Simulation summary

* Zn-doped tetragonal (P42/nmc) ZrO2 with Zn on 6.25% of cation sites and compensating vacancies on 3.12% of O sites, stress-free, Zr30Zn2O62 SQS supercell, one configuration: r²SCAN+rVV10 volume per cation site 33.42 Å³
* thermal ALD of RhSi on Si-terminated MnP-type RhSi(011) (axes b < a < c) from Rh(C2H4)2Cp, then SiH3Cl, doses: 10 Pa for 2 s then 100 Pa for 10 s, with 5 s purges: a mean-field microkinetic model on rev-vdW-DF2 (worse than guessing on published processes) (remark: this model missed its lab check; the model has no sink for the precursor's carbon, so any that stays limits growth; some by-products' volatility is assumed; self-limited growth, with solid SiC favoured) net Rh growth per cycle (300 °C) 1.5 atoms/nm², net Si growth per cycle (300 °C) 2.0 atoms/nm²
* an isolated pair of neutral Y and Lu atoms, lowest electronic state found, spin-unrestricted: scalar-relativistic PBE0 (remark: unlike r2SCAN's) net number of unpaired spins (1.2 Å apart) 4, net number of unpaired spins (1.8 Å apart) 0.00, net number of unpaired spins (2.2 Å apart) 0.00
* a-InGaZnO (In:Ga:Zn = 2:1:1) with one O atom replaced by N, original O-site coordination: 1 Zn + 3 In at 1.97, 2.16, 2.18 and 2.26 Å, respectively: HSE06 hybrid DFT (remark: a learned potential made the glass; not checked against measurements, and a related check on crystals missed; the RPA puts such levels lower in energy; one site in one model) transition level below conduction band (+1/-1) 0.95 eV
* gas-phase dissociative electron attachment e⁻ + HfF4(NHMe2) → HfF4⁻ + HNMe2: ωB97M-V//ωB97X-D3(BJ) (remark: not checked against measurements) thermochemical threshold energy at 0 K 0.84 eV
* clean (-111) face of HfO2 in the monoclinic phase, C atom (in C5H7O2; bonded to O and 2 C; one of 2 alike) of reacted acetylacetone (enol) (split into C5H7O2 (on Hf) and H (on O)), 0.76 nm⁻² coverage: HSE06 ΔSCF on r²SCAN+rVV10 geometries (remark: not checked against measurements; other products may be lower; less sure, as electrons probably drifted into a level that the hole pulls down) core-level C 1s binding-energy shift (relative to C bonded to O and 2 C in gaseous Hacac, 1.31, 1.38 and 1.49 Å from its heavy neighbours) -0.49 eV
* rock-salt MgO, substitutional cobalt impurity at the magnesium site (CoMg), net charge +1 per defect, number density 1 x 10^20/cm^3, scattering by free charge carriers excluded: PBEsol (partly with r²SCAN force constants) + T-matrix and Boltzmann transport (remark: the same calculation in r2SCAN missed its lab check on dopants that give free carriers; the defect's scattering is probably a little low) mean phonon-defect scattering rate (2 THz) 0.21 ns⁻¹, mean phonon-defect scattering rate (3 THz) 1.3 ns⁻¹, mean phonon-defect scattering rate (4 THz) 5.7 ns⁻¹, mean phonon-defect scattering rate (6 THz) 57 ns⁻¹, mean phonon-defect scattering rate (8 THz) 72 ns⁻¹, mean phonon-defect scattering rate (12 THz) 93 ns⁻¹
* reaction Al(CH3CH(CH2)CH3)2(Cp)* → Al(CH3CH(CH2)CH3)2* + (Cp)* on Al-terminated θ-CuAl2(001): rev-vdW-DF2 (remark: this method missed its lab check; an earlier saddle may be higher; no saddle was found on the path) energy of the proposed path's top above the adsorbed reactant 0.03 eV, energy of the proposed path's top relative to the gas-phase reactant -1.23 eV
* IrF4 adsorbed on the Al/Ir-terminated IrAl(110) surface: r²SCAN+rVV10//rev-vdW-DF2 (remark: the same calculation in rev-vdW-DF2 missed its lab check) adsorption energy (negative if bound) -5.12 eV, formation energy (against Ir(s), HF(g) and H2(g)) -0.50 eV
* S at the Σ3 (112)[1-10] symmetric tilt grain boundary in fcc Cu, one solute atom per 0.63 nm²: r2SCAN meta-GGA (remark: not checked against measurements) free-surface segregation energy from a substitutional site in bulk Cu (negative if bound) (solute at its most stable site on either fracture surface) -2.60 eV
* La-substituted polar orthorhombic Hf0.5Zr0.5O2 with La on 6.25% of cation sites, having compensating vacancies on 1.56% and uncompensated vacancies on 1.56% of its O sites, cell and ions relaxed to zero stress, single Hf15Zr15La2O62 SQS cell, single-domain state, 1 along the long axis, 3 along P measured from the fluorite phase: r2SCAN meta-GGA (remark: not checked against measurements) elastic constant C44 86 GPa, elastic constant C55 76 GPa, elastic constant C66 108 GPa
* gas-phase dissociative ionization e⁻ + HfCl3(Me-amd) → HfCl2(Me-amd)⁺ + Cl + 2 e⁻, Me-amd: N,N'-dimethylacetamidinato: PBE0-D3(BJ)//ωB97X-D3(BJ) (remark: not checked against measurements) thermochemical threshold energy at 0 K 10.56 eV
* formation of CH3CH(CH3)CH3* and TaCl4* from Ta(CH3CH(CH2)CH3)Cl4* and H* on the Al termination of Al3Ta(110): RPBE//rev-vdW-DF2 (remark: a lower minimum lies just before the saddle) activation barrier from the separately adsorbed reactants 0.35 eV
* monoanion [Cu(CO3)(H2O)]⁻ in water solution, linear, singlet, ligand bound by 1 O; ligand, in any protonation state: carbonate: B3LYP-D4/C-PCM with 12 explicit outer waters mean bond length from Cu to the ligand's O 1.868 Å, mean bond length from Cu to water 1.900 Å, number of hydrogen bonds donated to the outer waters 2, number of hydrogen bonds accepted from the outer waters 6
* bare W(110), ordered monolayer of the thiol C12H23F3S (R-SH → RS* + ½ H2, R = 12,12,12-trifluorododecyl), 4.04 molecules per nm², 2 per cell: rev-vdW-DF2 (remark: not checked against measurements) reaction energy per molecule (from the uncoated surface and the gas, negative if favourable) -3.38 eV, reaction energy per area (from the uncoated surface and the gas, negative if favourable) -13.7 eV/nm², work function of the uncoated surface 5.07 eV
* gas-phase reaction ZnH(SMe) → Zn + MeSH: ωB97M(2)//PBE0-D3(BJ) (remark: not checked against measurements) reaction enthalpy at 298 K 61.6 kJ/mol